Calculations on the neutral Te vacancy (VTe) in Mo1 Se1 Te1 in P6₃mc (24-atom host supercell) with rev-vdW-DF2 yield a mean radial displacement of the defect's first coordination shell (positive outward) of -0.072 angstrom and a maximum host-atom displacement of 0.089 angstrom.

With PBEsol, we obtain for a neutral Si-on-Ge antisite (site 1 of 6) in SnSi2Ge3 in P1 (24-atom cell) a mean radial displacement of the defect's first coordination shell (positive outward) of -0.035 angstrom and a maximum host-atom displacement of 0.040 angstrom.

With PBEsol, we obtain for neutral antisite Pb on the S sublattice (PbS) in galena (lead sulphide) (54-atom host supercell) a mean radial displacement of the defect's first coordination shell (positive outward) of 0.115 angstrom and a maximum host-atom displacement of 0.115 angstrom.

Calculations on a neutral Ga-on-B antisite in Ga3AlB2P6 in Cm (36-atom cell) with PBE yield a mean radial displacement of the defect's first coordination shell (positive outward) of 0.275 angstrom and a maximum host-atom displacement of 0.295 angstrom.

With LDA, we obtain for a neutral N-on-C antisite in Ti2CN in R-3m (32-atom cell) a mean radial displacement of the defect's first coordination shell (positive outward) of 0.001 angstrom and a maximum host-atom displacement of 0.018 angstrom.

Calculations on a neutral Al vacancy (next to 11 Al and 1 Ni) in NiAl7 in P-1 (32-atom cell) with PBEsol yield a mean radial displacement of the defect's first coordination shell (positive outward) of -0.055 angstrom and a maximum host-atom displacement of 0.324 angstrom.

With rev-vdW-DF2, we obtain for the neutral Mo vacancy (VMo) in Mo1 Se2 Te2 W1 in P3m1 (24-atom host supercell) a mean radial displacement of the defect's first coordination shell (positive outward) of -0.070 angstrom and a maximum host-atom displacement of 0.133 angstrom.

With PBE+D3(BJ), we obtain for the neutral S vacancy (VS) (site 1 of 3) in Nb1 S3 Se1 W1 in P3m1 (24-atom host supercell) a mean radial displacement of the defect's first coordination shell (positive outward) of -0.042 angstrom and a maximum host-atom displacement of 0.046 angstrom.